Formula & Symmetry & System & Method & CBM depth below vacuum [eV] \\
\hline
In$_3$AlN$_2$As$_2$(0 1 0) surface & #8 & t$_{film}$ = 5.5 Å & HSE06 hybrid DFT & 4.13 \\
Ba$_2$Se$_3$(1 1 0) surface & #109 & t$_{film}$ = 10.7 Å & HSE06 hybrid DFT & 3.20 \\
UWO4F4 & - & sheet & DFT (PBEsol) & 7.91 \\
BiGaO3 & Pcca & (001) surface, 5.0 Å film & HISS & 2.18 \\
DyVO4 & I41/a & (001) surface, 5.6 Å film & HSE06 hybrid DFT & 3.67 \\
Sn$_2$InSbTe$_5$ & #36 & atomically thin sheet, 1L & r²SCAN+rVV10 & 4.06 \\
AlGaN$_2$(11$\bar{2}$0) surface & #156 & t$_{film}$ = 7.9 Å & DFT (PBEsol) & 3.61 \\
AlB$_2$P$_2$As(1 0 0) surface & #119 & t$_{film}$ = 3.4 Å & MVS & 3.70 \\
monoclinic AlNbO$_4$(1 1 0) surface & - & t$_{film}$ = 3.6 Å & HSE06 hybrid DFT & 2.92 \\
tolbachite (CuCl$_2$) & #12 & atomically thin sheet, 3 ML & r²SCAN+D3(BJ) & 6.39 \\
KCd$_2$Zn$_2$As$_3$(11$\bar{2}$0) surface & #166 & t$_{film}$ = 10.5 Å & HSE06 hybrid DFT & 3.48 \\
Cs$_2$AgNbS$_4$(0 1 0) surface & #70 & t$_{film}$ = 17.6 Å & DFT (PBEsol) & 3.10 \\
Al$_2$B$_2$P$_3$As(11$\bar{2}$0) surface & #156 & t$_{film}$ = 5.3 Å & HSE06 hybrid DFT & 4.69 \\
HfZrSSe$_3$ & #8 & atomically thin sheet, 1L & rVV10 & 5.21 \\
Cs$_2$SnBr$_4$I$_2$(1 0 0) surface & #139 & t$_{film}$ = 11.9 Å & DFT (PBEsol) & 5.30 \\
MgCdS$_2$(0 1 0) surface & #26 & t$_{film}$ = 14.1 Å & r2SCAN meta-GGA & 3.89 \\
Rb$_2$CaZn$_2$Se$_4$(0 1 0) surface & #12 & t$_{film}$ = 4.1 Å & r²SCAN+rVV10 & 1.86 \\
KLi$_2$AcBi$_2$(11$\bar{2}$0) surface & #164 & t$_{film}$ = 9.8 Å & HSE06 hybrid DFT & 2.58 \\
Hf$_3$S$_3$Se$_2$Te & - & neutral S$_\text{Se}$ in a sheet, 36-site supercell & r2SCAN meta-GGA & 4.85 \\
BeAg2I4 & I-42m & (101) surface, 11.2 Å film & HISS & 2.79 \\
MgY$_2$F$_8$(1 1 0) surface & #12 & t$_{film}$ = 11.0 Å & r2SCAN meta-GGA & 0.94 \\
YBiO$_4$(0 1 0) surface & #15 & t$_{film}$ = 16.6 Å & vdW-DF3-opt2 & 6.31 \\
CdZnS$_2$(1 1 0) surface & #31 & t$_{film}$ = 3.4 Å & DFT (PBEsol) & 3.55 \\
Cs2KRhF6 & Fm-3m & (110) surface, 12.7 Å film & vdW-DF3-opt2 & 2.75 \\